transition-state theory on ωB97M(2)//PBE0-D3(BJ) gives the gas-phase reaction SiH3Ph → SiH2 + C6H6 (remark: not checked against measurements) a log10[k∞(200 °C)/s⁻¹] of -18.4, a log10[k∞(300 °C)/s⁻¹] of -12.9 and a log10[k∞(400 °C)/s⁻¹] of -8.9. transition-state theory on CCSD(T)//PBE0-D3(BJ) predicts that the gas-phase reaction Mo(O)HCl2 → MoOCl + HCl (remark: not checked against measurements; the saddle lies below the separated products; a large T1 diagnostic; the program warned about an electronic state; the products need a change of spin) has a log10[k∞(200 °C)/s⁻¹] of -10.8, a log10[k∞(300 °C)/s⁻¹] of -6.5 and a log10[k∞(400 °C)/s⁻¹] of -3.4.